Relaxed structures from a DFT study of these cases:
- an O vacancy with added H near the interface of SiO2 on the polar faces of Al0.25Ga0.75N
- an O vacancy near the interface of SiO2 on the polar faces of Al0.25Ga0.75N

They can include metastable forms and reference structures, such as a clean host or a free molecule. Learned potentials proposed many of the starting structures, and made any amorphous part.

A periodic cell (Al20Ga59H7N75O72Si33, charge -1), relaxed in r2SCAN:
266
Lattice="11.4786 0 0 -0.4415 11.4701 0 0.8757 -0.6175 24.9292" pbc="T T T"
N 2.26 8.839 0.406
N 8.455 7.183 0.484
N 9.361 4.157 0.644
N 4.582 11.055 0.552
N 6.206 4.89 0.71
N 3.259 5.714 0.68
N 0.118 6.444 0.66
N 5.389 7.926 0.651
N 1.83 0.408 0.828
N 7.182 1.901 0.831
N 0.993 3.392 0.809
N 10.714 9.561 0.802
N 7.741 10.319 0.799
N 10.332 1.135 0.893
N 4.092 2.697 0.922
Ga 7.991 5.404 1.235
Ga 1.88 7.027 1.23
Ga 10.256 7.711 1.21
Ga 4.054 9.291 1.187
Ga 6.751 0.083 1.32
Ga 3.699 0.846 1.275
Ga 11.113 4.697 1.306
Al 4.981 6.169 1.347
Ga 7.177 8.516 1.291
Al 1.009 10.061 1.253
Al 0.551 1.656 1.429
Ga 8.968 2.393 1.374
Ga 2.743 3.974 1.398
Al 9.443 10.853 1.397
Ga 5.868 3.167 1.473
N 3.678 0.854 3.242
N 11.122 4.69 3.245
N 7.986 5.445 3.212
N 4.962 6.214 3.242
N 1.928 7.01 3.209
N 10.229 7.718 3.176
N 7.111 8.484 3.227
N 4.061 9.223 3.178
N 1.054 9.982 3.158
N 6.725 0.09 3.262
N 0.58 1.648 3.286
N 8.923 2.409 3.309
N 2.761 3.998 3.325
N 9.395 10.796 3.262
N 5.861 3.206 3.38
Ga 1.902 0.327 3.847
Ga 0.12 6.48 3.846
Al 5.374 7.985 3.839
Al 2.334 8.757 3.845
Ga 10.732 9.502 3.827
Ga 10.273 1.126 3.891
Ga 7.161 1.875 3.941
Ga 4.073 2.651 3.922
Ga 0.984 3.44 3.922
Ga 9.346 4.21 3.9
Al 6.271 4.973 3.903
Al 3.215 5.747 3.88
Ga 8.468 7.219 3.865
Ga 7.612 10.277 3.884
Ga 4.523 11.02 3.887
N 5.358 8.021 5.74
N 1.882 0.339 5.78
N 10.256 1.119 5.813
N 0.945 3.454 5.847
N 9.392 4.217 5.84
N 6.273 4.967 5.795
N 3.181 5.755 5.774
N 0.139 6.449 5.808
N 8.466 7.237 5.808
N 2.352 8.734 5.754
N 10.713 9.511 5.758
N 7.561 10.311 5.827
N 4.54 11.007 5.843
N 7.137 1.84 5.871
N 4.061 2.647 5.855
Ga 0.555 1.624 6.428
Ga 8.926 2.401 6.433
Ga 2.735 3.963 6.442
Al 11.13 4.703 6.436
Al 1.88 6.988 6.399
Ga 10.251 7.74 6.419
Al 4.079 9.25 6.422
Ga 0.999 10.02 6.418
Ga 9.372 10.784 6.405
Al 6.705 0.088 6.453
Ga 3.638 0.837 6.461
Ga 5.841 3.18 6.48
Ga 8.027 5.457 6.501
Ga 4.953 6.244 6.483
Ga 7.12 8.506 6.457
N 6.693 0.114 8.34
N 0.568 1.59 8.349
N 8.914 2.398 8.349
N 11.118 4.675 8.32
N 1.881 6.965 8.284
N 10.218 7.753 8.345
N 4.121 9.221 8.316
N 0.988 10.076 8.345
N 9.362 10.78 8.32
N 3.601 0.876 8.41
N 5.806 3.216 8.434
N 2.772 3.922 8.377
N 7.082 8.476 8.408
N 7.977 5.427 8.459
N 4.999 6.233 8.467
Ga 10.24 1.101 8.934
Al 4.059 2.663 8.947
Ga 0.084 6.484 8.913
Al 1.842 0.339 8.999
Ga 7.161 1.898 9.023
Ga 0.984 3.392 8.988
Ga 9.365 4.154 9.023
Ga 3.206 5.703 9.043
Ga 2.308 8.783 8.965
Ga 10.703 9.535 9.04
Ga 7.592 10.286 8.959
Ga 4.499 11.012 8.99
Al 6.25 4.944 9.114
Ga 8.465 7.244 9.053
Al 5.368 7.999 9.11
N 10.226 1.127 10.834
N 4.052 2.675 10.805
N 0.121 6.516 10.832
N 2.345 8.698 10.839
N 1.826 0.439 10.859
N 0.946 3.363 10.919
N 10.616 9.539 10.939
N 7.573 10.309 10.866
N 7.229 1.905 10.969
N 9.382 4.1 10.986
N 3.15 5.715 11.047
N 8.466 7.212 10.998
N 4.448 10.987 10.982
N 6.254 4.923 11.09
N 5.349 8.037 11.061
Al 1.843 7.02 11.219
Ga 3.588 0.883 11.252
Ga 11.184 4.72 11.443
Ga 6.678 0.111 11.497
Al 0.498 1.585 11.458
Ga 8.089 5.415 11.534
Ga 9.339 10.818 11.458
Al 8.989 2.323 11.641
Ga 5.786 3.063 11.583
Ga 2.705 3.869 11.649
Ga 7.169 8.548 11.621
Al 3.923 9.231 11.649
Ga 10.268 7.788 11.659
Ga 4.921 6.245 11.803
Ga 0.908 10.052 12.124
O 11.636 1.316 13.13
O 5.343 2.205 13.154
H 2.725 3.724 13.172
O 11.352 5.196 13.203
H 10.345 7.749 13.185
O 6.835 -0.122 13.267
O 3.351 9.012 13.287
O 7.569 8.92 13.387
O 8.668 5.306 13.464
O 9.467 -0.319 13.581
O 5.045 6.184 13.665
Si 10.136 1.31 13.754
Si 7.5 10.424 13.956
H 7.953 5.45 14.112
Si 10.204 5.314 14.262
Si 5.397 2.38 14.737
Si 3.278 9.159 14.887
O 6.519 3.571 14.992
Si 4.366 6.305 15.129
O 3.889 2.718 15.231
O 3.123 5.233 15.23
O 10.153 6.612 15.233
O 4.287 10.378 15.172
O 10.269 4.066 15.254
O 10.513 1.544 15.352
O 3.756 7.746 15.48
O 7.009 10.47 15.51
O 1.265 3.211 15.627
O 5.912 1.165 15.672
Si 2.797 3.75 15.807
O 1.894 9.422 15.754
Si 11.174 2.913 15.943
Si 5.53 11.042 15.931
O 7.964 5.49 16.041
Si 7.311 3.974 16.331
O 5.405 6.155 16.404
Si 9.079 6.661 16.436
O 8.669 8.224 16.646
O 10.936 9.654 16.711
O 8.383 2.892 16.841
Si 1.022 9.365 17.117
O 3.065 3.829 17.385
Si 9.506 9.384 17.441
O 10.858 2.977 17.55
O 5.266 10.664 17.474
O 6.254 4.055 17.556
O 8.603 10.701 17.761
Si 5.807 5.583 17.871
O 9.672 6.178 17.855
O 1.09 7.937 17.945
Si 9.346 2.882 18.158
O 1.535 10.526 18.166
O 7.126 6.187 18.657
Si 3.217 4.619 18.76
O 4.526 5.588 18.835
O 9.921 8.863 18.925
Si 5.554 -0.383 19.013
O 9.181 1.534 19.009
O 1.937 5.576 18.957
Si 8.658 5.717 19.043
Si 8.594 0.038 19.122
O 4.576 0.912 19.138
O 8.889 4.111 19.134
Si 1.489 7.09 19.286
O 7.029 0.108 19.428
Si 1.775 -0.377 19.681
O 3.419 3.434 19.818
O 4.599 9.762 19.829
O 2.147 1.183 19.878
O 2.739 7.852 19.97
Si 3.621 1.857 20.064
O 11.285 10.853 20.12
Si 10.076 9.803 20.244
O 9.095 6.447 20.404
O 11.745 6.856 20.354
O 8.769 10.723 20.403
Si 3.377 9.145 20.706
O 2.248 10.301 20.752
Si 10.37 7.109 21.155
O 10.262 8.704 21.391
O 4.318 1.896 21.514
O 5.749 -0.265 22.081
O 3.667 8.686 22.245
Si 5.227 1.153 22.596
O 10.217 6.47 22.672
O 6.165 8.625 23.118
O 5.329 4.17 23.199
O 11.486 4.226 23.249
O 1.558 7.305 23.185
O 10.155 1.905 23.342
O 8.762 4.1 23.325
O 2.734 4.712 23.295
O 1.519 0.881 23.449
O 6.433 1.927 23.358
O 7.414 6.257 23.368
O 8.17 -0.563 23.527
O 4.685 6.595 23.493
O 8.741 8.334 23.506
Si 2.679 8.389 23.518
Ga 5.988 10.355 23.511
Ga 1.159 5.568 23.641
O 1.966 9.866 23.615
O 10.307 10.362 23.585
O 4.099 0.652 23.727
Ga 7.003 3.714 23.702
Si 8.966 6.755 23.68
Ga 11.254 0.601 23.85
Si 10.183 3.451 23.758
Si 4.185 5.071 23.809
Si 6.149 7.226 23.804
Si 2.679 -0.056 24.001
Si 8.835 9.861 23.96
H 8.015 1.256 24.735
H 1.897 2.764 24.713
H 11.536 9.032 24.71
H 5.06 2.131 24.84

A periodic cell (Al20Ga59H7N75O72Si33, charge -1), relaxed in r2SCAN:
266
Lattice="11.4786 0 0 -0.4415 11.4701 0 0.8757 -0.6175 24.9292" pbc="T T T"
N 2.261 8.827 0.412
N 8.457 7.171 0.482
N 9.362 4.144 0.646
N 4.583 11.043 0.552
N 6.207 4.879 0.712
N 3.26 5.701 0.68
N 0.12 6.43 0.66
N 5.39 7.914 0.651
N 1.831 0.396 0.833
N 7.183 1.888 0.834
N 0.996 3.379 0.811
N 10.715 9.547 0.804
N 7.74 10.307 0.802
N 10.334 1.124 0.897
N 4.093 2.684 0.927
Ga 7.993 5.392 1.233
Ga 1.881 7.012 1.232
Ga 10.257 7.697 1.208
Ga 4.057 9.279 1.188
Ga 6.75 0.07 1.323
Ga 3.701 0.833 1.278
Ga 11.115 4.684 1.305
Al 4.982 6.157 1.347
Ga 7.178 8.502 1.29
Al 1.009 10.049 1.255
Al 0.553 1.644 1.432
Ga 8.968 2.38 1.375
Ga 2.745 3.962 1.399
Al 9.444 10.841 1.396
Ga 5.87 3.155 1.475
N 3.68 0.838 3.247
N 11.125 4.673 3.244
N 7.987 5.429 3.211
N 4.963 6.198 3.244
N 1.93 6.992 3.21
N 10.23 7.701 3.174
N 7.112 8.468 3.226
N 4.062 9.207 3.18
N 1.056 9.966 3.16
N 6.725 0.074 3.266
N 0.583 1.633 3.288
N 8.923 2.393 3.312
N 2.764 3.982 3.327
N 9.396 10.78 3.263
N 5.862 3.191 3.382
Ga 1.903 0.311 3.848
Ga 0.121 6.463 3.846
Al 5.376 7.967 3.838
Al 2.335 8.739 3.844
Ga 10.733 9.484 3.825
Ga 10.275 1.11 3.889
Ga 7.161 1.859 3.944
Ga 4.074 2.637 3.924
Ga 0.988 3.426 3.924
Ga 9.348 4.195 3.898
Al 6.273 4.957 3.904
Al 3.217 5.73 3.885
Ga 8.469 7.202 3.863
Ga 7.613 10.26 3.883
Ga 4.523 11.003 3.89
N 5.359 7.998 5.74
N 1.883 0.32 5.783
N 10.259 1.101 5.81
N 0.95 3.436 5.849
N 9.394 4.2 5.837
N 6.274 4.947 5.795
N 3.184 5.732 5.781
N 0.14 6.43 5.806
N 8.468 7.216 5.805
N 2.352 8.711 5.752
N 10.715 9.489 5.757
N 7.562 10.29 5.828
N 7.135 1.823 5.875
N 4.062 2.629 5.859
N 4.54 10.987 5.851
Ga 0.556 1.609 6.425
Ga 8.93 2.387 6.426
Al 11.132 4.684 6.436
Al 1.879 6.965 6.401
Ga 10.251 7.716 6.42
Al 4.077 9.223 6.417
Ga 1.002 9.996 6.413
Ga 9.378 10.765 6.396
Al 6.708 0.069 6.452
Ga 3.638 0.823 6.461
Ga 5.839 3.167 6.485
Ga 2.738 3.941 6.455
Ga 8.029 5.438 6.505
Ga 4.956 6.22 6.49
Ga 7.122 8.48 6.452
N 6.698 0.09 8.347
N 0.57 1.572 8.347
N 8.919 2.382 8.339
N 11.123 4.651 8.315
N 1.879 6.937 8.285
N 10.214 7.725 8.345
N 4.116 9.187 8.311
N 0.993 10.048 8.34
N 9.37 10.759 8.313
N 3.601 0.859 8.417
N 5.806 3.2 8.445
N 2.778 3.893 8.394
N 7.081 8.447 8.403
N 7.978 5.404 8.456
N 5.004 6.205 8.475
Ga 10.242 1.086 8.921
Ga 0.079 6.455 8.923
Ga 7.608 10.245 8.926
Al 1.834 0.313 8.989
Ga 7.169 1.897 8.998
Al 4.067 2.644 8.974
Ga 0.98 3.377 9
Ga 9.369 4.142 9.034
Ga 3.207 5.681 9.049
Ga 2.302 8.748 8.969
Ga 10.709 9.503 9.029
Ga 4.486 10.979 8.953
Al 6.266 4.927 9.145
Ga 8.463 7.209 9.072
Al 5.368 7.97 9.107
N 1.817 0.404 10.847
N 10.229 1.107 10.823
N 11.587 6.489 10.837
N 2.339 8.659 10.846
N 7.593 10.266 10.85
N 4.074 2.631 10.853
N 0.949 3.34 10.931
N 10.621 9.508 10.927
N 7.236 1.876 10.954
N 9.388 4.072 10.966
N 3.148 5.687 11.044
N 8.454 7.192 11.008
N 4.451 10.948 10.958
N 6.267 4.892 11.12
N 5.345 8.009 11.055
Ga 3.574 0.835 11.218
Al 1.828 6.98 11.232
Ga 6.696 0.059 11.303
Ga 9.362 10.8 11.412
Al 0.502 1.562 11.453
Ga 11.171 4.694 11.5
Al 9.007 2.325 11.627
Ga 5.811 3.041 11.605
Ga 7.161 8.505 11.615
Al 3.92 9.19 11.638
Ga 2.698 3.854 11.661
Ga 8.119 5.391 11.688
Ga 10.255 7.755 11.666
Ga 4.924 6.208 11.812
Ga 0.896 10.01 12.133
O 11.634 1.268 13.12
O 6.837 -0.013 13.184
H 2.755 3.727 13.182
O 11.399 5.186 13.238
H 10.336 7.794 13.191
O 5.523 2.106 13.252
O 3.361 9.076 13.285
H 6.396 0.872 13.431
O 8.698 5.309 13.415
O 7.4 9.026 13.382
O 9.427 -0.297 13.62
O 4.966 6.208 13.664
Si 10.144 1.334 13.759
Si 7.499 10.485 13.994
Si 10.114 5.325 14.186
Si 5.367 2.482 14.823
Si 3.281 9.22 14.882
O 6.464 3.661 15.03
Si 4.352 6.362 15.148
O 4.265 10.48 15.139
O 3.835 2.823 15.155
O 10.218 4.085 15.225
O 10.171 6.616 15.208
O 10.525 1.573 15.346
O 3.071 5.333 15.279
O 3.81 7.837 15.489
O 6.945 10.619 15.501
O 1.238 3.276 15.633
O 5.843 1.241 15.752
Si 2.751 3.836 15.814
O 1.907 9.47 15.76
Si 11.137 2.978 15.927
Si 5.898 -0.357 15.993
O 7.965 5.553 16.13
Si 7.322 4.062 16.331
O 5.383 6.192 16.42
Si 9.108 6.701 16.403
O 8.699 8.282 16.598
O 10.963 9.704 16.723
O 8.352 2.916 16.814
Si 1.041 9.396 17.129
O 3.083 3.841 17.383
Si 9.524 9.416 17.43
O 10.832 3.017 17.537
O 5.197 10.658 17.5
O 6.266 4.105 17.574
O 8.617 10.737 17.742
Si 5.812 5.629 17.884
O 9.685 6.28 17.862
O 1.108 7.963 17.944
Si 9.315 2.926 18.131
O 1.565 10.546 18.185
O 7.112 6.257 18.681
Si 3.226 4.638 18.76
O 4.524 5.617 18.846
O 9.921 8.897 18.919
O 9.149 1.581 18.994
O 1.937 5.588 18.952
Si 8.655 5.782 19.017
Si 5.547 -0.383 19.051
Si 8.604 0.071 19.104
O 8.871 4.17 19.089
O 4.582 0.919 19.177
Si 1.489 7.103 19.284
O 7.036 0.099 19.405
Si 1.79 -0.363 19.701
O 3.429 3.45 19.818
O 2.151 1.2 19.903
O 4.61 9.757 19.858
O 2.735 7.861 19.982
Si 3.623 1.877 20.087
O 11.302 10.86 20.134
Si 10.079 9.825 20.242
O 11.743 6.879 20.349
O 9.091 6.469 20.405
O 8.785 10.767 20.39
Si 3.377 9.145 20.724
O 2.264 10.317 20.773
Si 10.366 7.126 21.149
O 10.249 8.722 21.388
O 4.314 1.917 21.54
O 5.757 -0.257 22.077
O 3.669 8.684 22.261
Si 5.226 1.155 22.606
O 10.223 6.476 22.667
O 6.164 8.618 23.12
O 5.333 4.165 23.199
O 1.559 7.295 23.189
O 10.156 1.895 23.344
O 8.765 4.094 23.328
O 11.485 4.217 23.25
O 2.735 4.701 23.295
O 6.432 1.922 23.375
O 7.415 6.247 23.367
O 8.17 -0.572 23.528
O 1.521 0.871 23.455
O 4.685 6.587 23.495
O 8.737 8.325 23.51
Si 2.677 8.378 23.529
Ga 5.987 10.349 23.506
Ga 1.159 5.558 23.639
O 1.958 9.853 23.627
O 10.307 10.352 23.595
O 4.102 0.632 23.731
Ga 7.005 3.711 23.705
Si 8.968 6.746 23.675
Si 10.185 3.441 23.759
Si 4.186 5.061 23.808
Si 6.15 7.218 23.803
Ga 11.255 0.591 23.852
Si 2.679 -0.07 24.006
Si 8.834 9.851 23.963
H 8.014 1.244 24.738
H 1.901 2.75 24.715
H 11.537 9.02 24.712
H 5.065 2.119 24.845

A periodic cell (Al20Ga59H7N75O72Si33, charge -1), relaxed in r2SCAN:
266
Lattice="11.4786 0 0 -0.4415 11.4701 0 0.8757 -0.6175 24.9292" pbc="T T T"
N 2.27 8.839 0.409
N 8.466 7.181 0.488
N 9.371 4.156 0.649
N 4.593 11.055 0.555
N 6.216 4.891 0.714
N 3.268 5.714 0.685
N 0.128 6.444 0.665
N 5.399 7.926 0.655
N 1.84 0.408 0.831
N 7.192 1.902 0.833
N 1.004 3.393 0.814
N 10.725 9.561 0.806
N 7.752 10.32 0.805
N 10.343 1.135 0.896
N 4.101 2.698 0.925
Ga 8.002 5.403 1.238
Ga 1.89 7.028 1.234
Ga 10.266 7.711 1.214
Ga 4.064 9.292 1.189
Ga 6.762 0.083 1.322
Ga 3.71 0.847 1.276
Ga 11.123 4.697 1.31
Ga 7.188 8.516 1.293
Al 1.02 10.062 1.256
Al 0.562 1.656 1.431
Ga 8.979 2.392 1.376
Ga 2.753 3.975 1.403
Al 4.991 6.169 1.35
Al 9.454 10.854 1.401
Ga 5.879 3.167 1.474
N 3.69 0.855 3.244
N 11.134 4.691 3.25
N 7.998 5.446 3.216
N 4.973 6.215 3.246
N 1.939 7.011 3.214
N 10.241 7.718 3.181
N 7.124 8.485 3.229
N 4.072 9.224 3.182
N 1.066 9.983 3.162
N 6.737 0.091 3.264
N 0.592 1.65 3.288
N 8.935 2.409 3.313
N 2.772 3.999 3.331
N 9.407 10.797 3.267
N 5.873 3.207 3.381
Ga 1.914 0.329 3.848
Al 5.387 7.986 3.84
Al 2.345 8.758 3.849
Ga 10.743 9.502 3.831
Ga 10.286 1.127 3.894
Ga 7.172 1.875 3.943
Ga 4.086 2.652 3.923
Ga 0.995 3.441 3.925
Ga 9.358 4.21 3.903
Al 6.283 4.973 3.903
Al 3.227 5.749 3.885
Ga 0.132 6.481 3.852
Ga 8.48 7.22 3.868
Ga 7.623 10.278 3.886
Ga 4.534 11.022 3.888
N 5.372 8.023 5.741
N 1.894 0.343 5.782
N 10.27 1.12 5.817
N 9.405 4.217 5.845
N 6.286 4.967 5.794
N 3.194 5.757 5.782
N 0.153 6.45 5.817
N 8.481 7.238 5.812
N 2.364 8.736 5.76
N 10.725 9.511 5.764
N 7.573 10.312 5.83
N 4.553 11.01 5.844
N 7.149 1.842 5.872
N 4.075 2.648 5.857
N 0.957 3.455 5.852
Ga 0.567 1.625 6.433
Ga 8.937 2.401 6.436
Ga 2.748 3.961 6.441
Al 11.142 4.703 6.44
Al 1.893 6.99 6.406
Ga 10.263 7.74 6.426
Al 4.095 9.253 6.42
Ga 1.011 10.025 6.418
Ga 9.383 10.786 6.407
Al 6.717 0.09 6.456
Ga 3.652 0.838 6.463
Ga 5.855 3.182 6.483
Ga 8.039 5.458 6.503
Ga 4.971 6.245 6.482
Ga 7.135 8.507 6.46
N 6.707 0.117 8.343
N 11.133 4.675 8.329
N 1.894 6.969 8.299
N 4.14 9.226 8.313
N 0.999 10.086 8.346
N 9.374 10.783 8.322
N 3.615 0.878 8.412
N 0.582 1.592 8.358
N 8.924 2.397 8.35
N 5.82 3.218 8.437
N 2.784 3.918 8.376
N 10.233 7.752 8.357
N 7.097 8.476 8.41
N 7.991 5.427 8.456
N 5.021 6.235 8.464
Ga 10.251 1.104 8.94
Al 4.076 2.663 8.948
Ga 0.096 6.482 8.913
Al 1.86 0.345 9.01
Ga 7.172 1.901 9.031
Ga 0.999 3.391 8.99
Ga 9.368 4.153 9.024
Ga 3.235 5.695 9.026
Ga 2.329 8.804 8.952
Ga 10.714 9.543 9.037
Ga 7.604 10.286 8.961
Ga 4.514 11.018 8.996
Al 6.271 4.945 9.129
Ga 8.473 7.237 9.064
Al 5.383 8.002 9.111
N 10.24 1.128 10.839
N 4.063 2.684 10.805
N 2.361 8.722 10.827
N 1.846 0.449 10.871
N 0.958 3.368 10.937
N 0.148 6.505 10.859
N 10.626 9.549 10.938
N 7.582 10.31 10.866
N 7.239 1.91 10.979
N 9.398 4.094 10.976
N 3.174 5.715 11.019
N 8.479 7.21 11.004
N 4.462 10.994 10.985
N 6.27 4.923 11.092
Al 1.893 7.03 11.138
N 5.359 8.04 11.061
Ga 3.611 0.896 11.274
Ga 11.172 4.706 11.395
Ga 6.691 0.115 11.502
Al 0.509 1.581 11.468
Ga 9.342 10.823 11.463
Ga 5.798 3.071 11.603
Ga 2.731 3.88 11.643
Ga 8.097 5.413 11.641
Ga 10.253 7.809 11.626
Ga 7.179 8.545 11.623
Al 8.999 2.326 11.653
Al 3.938 9.238 11.655
Ga 4.943 6.24 11.799
Ga 0.924 10.056 12.129
O 11.642 1.335 13.142
O 5.301 2.169 13.145
H 2.724 3.774 13.169
H 11.507 6.291 13.187
H 10.49 7.729 13.155
O 6.846 -0.132 13.269
O 11.327 5.335 13.286
O 3.339 9.032 13.284
O 8.626 5.266 13.395
O 7.596 8.916 13.383
O 9.483 -0.336 13.569
O 4.972 6.189 13.647
Si 10.136 1.294 13.759
Si 7.512 10.415 13.957
Si 9.942 5.272 14.269
Si 5.359 2.351 14.735
Si 3.263 9.146 14.889
O 6.45 3.555 14.987
O 10.243 3.957 15.102
Si 4.334 6.286 15.123
O 3.843 2.666 15.229
O 3.111 5.193 15.242
O 10.104 6.556 15.247
O 4.314 10.321 15.189
O 10.511 1.484 15.365
O 3.671 7.708 15.467
O 7.026 10.467 15.511
O 1.235 3.196 15.609
O 5.887 1.136 15.661
Si 2.771 3.713 15.815
O 1.882 9.445 15.752
Si 11.146 2.884 15.912
Si 5.541 11.02 15.938
O 7.954 5.465 16.104
Si 7.267 3.975 16.303
O 5.385 6.171 16.392
Si 9.032 6.662 16.45
O 8.649 8.236 16.637
O 10.924 9.653 16.707
O 8.334 2.874 16.81
Si 1.01 9.371 17.117
O 3.017 3.79 17.396
Si 9.491 9.387 17.438
O 10.809 3.023 17.505
O 6.214 4.054 17.541
O 5.284 10.656 17.484
O 8.592 10.707 17.76
Si 5.783 5.584 17.856
O 9.649 6.223 17.877
O 1.085 7.939 17.938
Si 9.3 2.893 18.122
O 1.52 10.528 18.171
O 7.088 6.193 18.665
Si 3.193 4.608 18.755
O 4.491 5.589 18.808
O 9.91 8.874 18.923
Si 5.556 -0.385 19.018
O 9.173 1.547 18.984
O 1.914 5.569 18.958
Si 8.625 5.727 19.04
Si 8.589 0.052 19.116
O 4.568 0.904 19.137
O 8.847 4.118 19.101
Si 1.475 7.089 19.28
O 7.026 0.12 19.438
Si 1.772 -0.38 19.689
O 3.417 3.433 19.823
O 4.601 9.757 19.831
O 2.144 1.181 19.888
O 2.727 7.849 19.966
Si 3.62 1.855 20.066
O 11.287 10.845 20.14
Si 10.066 9.808 20.244
O 11.726 6.867 20.346
O 9.071 6.433 20.414
O 8.771 10.745 20.4
Si 3.376 9.137 20.701
O 2.253 10.299 20.754
Si 10.35 7.107 21.147
O 10.229 8.701 21.388
O 4.325 1.894 21.513
O 5.756 -0.266 22.085
O 3.67 8.676 22.24
Si 5.235 1.154 22.596
O 10.217 6.47 22.669
O 6.169 8.625 23.122
O 5.335 4.168 23.206
O 1.561 7.307 23.192
O 10.164 1.905 23.348
O 8.771 4.1 23.332
O 11.493 4.228 23.254
O 2.74 4.712 23.302
O 6.443 1.927 23.358
O 7.419 6.254 23.373
O 8.18 -0.565 23.532
O 1.528 0.881 23.454
O 4.692 6.594 23.498
O 8.743 8.331 23.519
Si 2.687 8.388 23.519
Ga 5.997 10.355 23.513
Ga 1.166 5.569 23.644
O 1.979 9.867 23.618
O 10.317 10.358 23.589
O 4.109 0.656 23.73
Ga 7.011 3.714 23.704
Si 8.972 6.752 23.683
Si 10.193 3.451 23.762
Si 4.192 5.07 23.814
Si 6.156 7.226 23.808
Ga 11.263 0.598 23.851
Si 2.69 -0.056 24.003
Si 8.844 9.859 23.965
H 8.027 1.257 24.737
H 1.908 2.767 24.718
H 11.547 9.031 24.714
H 5.067 2.133 24.843
